Computed values

| compound | space group | case | theory | remark | result |
|---|---|---|---|---|---|
| TaNbAsP | Imm2 | (010) surface, 3.4 Å film | GGA-PBEsol | - | E_vac − E_VBM 4.9 eV |
| K2RuMoO6 | P4/mmm | neutral hydrogen interstitial defect (H_i), calculated in a cell of 30 atoms | r²SCAN | - | mean density of states in a window of roughly ±0.4 eV centred on EF 0.291 states/eV per atom |
| MgGePAs (11-20) surface | R3m | 4.0 Å thick film | PBE+D3 | - | E_vac − E_VBM 5.7 eV |
| MgCdZn2O4 | Pm | - | GGA-PBE | - | average volume per atom 13 Å3/atom |
| cadmium sulphide (11-20) surface | P6_3/mmc | 11.5 Å thick film | DFT-LDA | doubtful: it includes the strain energy of another functional's geometry | surface energy per unit area 0.7 J m-2 |
| MgZnO2 | R-3m | neutral Zn vacancy, 28-atom cell | LDA (VWN) | doubtful: the moment doesn't fit the electron count, so bands are partly filled on this k-mesh | total spin moment per cell 1.81 Bohr magnetons; maximum local spin moment 0.123 Bohr magnetons |
| β-Si3N4 | P63/m | Sb substituting for Si, 1 in 12 | GGA-PBEsol | doubtful: it includes the strain energy of another functional's geometry | ΔE_sub 7.0 eV |
| ZrTaC2 | R-3m | neutral tantalum vacancy (V_Ta), vs. pure elements, 28 atoms/cell | DFT-LDA | - | formation enthalpy 7.1 eV |
| CuInTe2 | I-42d | (110) surface, 4.4 Å film | RPBE | - | surface energy per unit area 0.2 J m-2 |
| PtGe2 | Pnnm | (010) surface, 9.4 Å film | GGA-PBE | - | surface energy per unit area 1.1 J m-2 |
| Sn4As3 | R-3m | - | LAK | - | mean density of states in a window of roughly ±0.4 eV centred on EF 0.258 states/eV per atom |
| TaPbSe2 (11-20) surface | P-6m2 | 6.8 Å thick film | DFT-LDA | doubtful | mean density of states in a window of roughly ±0.2 eV centred on EF 0.354 states/eV per atom |
| Bi2SSeTe | R3m | - | PBE+D3(BJ) | without LO-TO splitting | highest optical phonon frequency at Γ 205 cm^-1 |
| TiSnS4 | - | (110) film, about 8 Å thick (on the ordered crystal's own axes), with Te for the outermost S | HSE | - | computed energy gap 0.8 eV |
| MoW2S6 | - | sheet | r²SCAN | - | cell parameter a 5.515 angstrom; geometric thickness (center to center of the outermost atoms) 3.113 angstrom |
| ordered CdS0.75Te0.25 (11-20) surface | R-3m | 7.8 Å thick film | GGA-PBEsol | - | E_vac − E_VBM 5.0 eV |
| InAlO3 | R32 | - | GGA-PBEsol | - | cell parameter a 5.192 angstrom; lattice constant c 13.61 angstrom; mass density 5.952 g/cc; mean nearest-neighbour distance 1.973 angstrom; average nearest-neighbor distance around Al (CN = 6) 1.954 angstrom |
| InGa2N3 | P3m1 | - | rSCAN | - | computed maximum gap around the Fermi energy 0.667 eV; computed energy gap between occupied and unoccupied states 0.667 eV |
| HfPtSe3Te | - | phosphorus incorporated on the tellurium sublattice (P_Te) (next to 1 Hf and 2 Pt) in a sheet, 16.7% P doping | PW91 | - | mean density of states in a window of roughly ±0.4 eV centred on EF 0.165 states/eV per atom |
| ordered Zn0.5Hg0.5Te | Cm | - | GGA-PBEsol | - | ΔHf -0.3 eV atom⁻¹ |
| T2-MgAl2C2 | P-3m1 | (10-11) surface, 10.5 Å film | PW91 | - | E_vac − E_CBM 1.9 eV |
| ThCo2 | P6/mmm | - | GGA-PBEsol | - | mean density of states in a window of roughly ±0.4 eV centred on EF 1.347 states/eV per atom |
| MoFe3 | P6_3/mmc | neutral molybdenum vacancy (V_Mo), 24-atom simulation cell, Mo-rich chemical potentials | GGA-PBEsol | - | formation enthalpy 3.6 eV |
| W2Se3S | Cm | sheet, 1 layer | DFT-LDA | - | E_vac − E_VBM 5.5 eV |
| NiAsP (010) surface | Pca2_1 | 11.1 Å thick film | DFT-LDA | doubtful: it includes the strain energy of another functional's geometry | surface energy per unit area 1.1 J m-2 |
| Li4MoFe3P4 | Amm2 | neutral lithium vacancy (V_Li) (next to 3 Fe, 4 Li, 1 Mo and 5 P), calculated in a cell of 24 atoms | GGA-PBE | - | mean density of states in a window of roughly ±0.4 eV centred on EF 0.535 states/eV per atom; spin polarization near the Fermi level -34.79 %; total spin moment per cell 6.357 Bohr magnetons; maximum local spin moment 1.477 Bohr magnetons |
| rock-salt ZrN | Fm-3m | (001) surface, 6.8 Å film | WC | - | mean density of states in a window of roughly ±0.2 eV centred on EF 0.304 states/eV per atom |
| CsKAg4Cl4IBr | Pm | - | GGA-PBEsol | - | cell parameter a 7.438 angstrom; b lattice parameter 5.681 angstrom; lattice constant c 9.107 angstrom |
| TaFe3 | Fm-3m | - | r2SCAN+rVV10 | doubtful: it includes the strain energy of another functional's geometry | alloy formation energy referenced to the Im-3m phases of tantalum and iron -22.15 meV per atom |
| tetraindium tritelluride | R-3m | neutral indium antisite on the tellurium site (In_Te) (site 2 of 2), 28-atom simulation cell, Te-rich chemical potentials | r²SCAN | - | formation enthalpy 1.5 eV |
| B27-titanium monoboride (001) surface | - | 4.5 Å thick film | DFT-LDA | - | mean density of states in a window of roughly ±0.2 eV centred on EF 1.020 states/eV per atom |
| L11 NiCu | R-3m | (10-10) surface, 4.3 Å film | GGA-PBEsol | - | mean density of states in a window of roughly ±0.2 eV centred on EF 1.169 states/eV per atom; spin polarization near the Fermi level -60.08 % |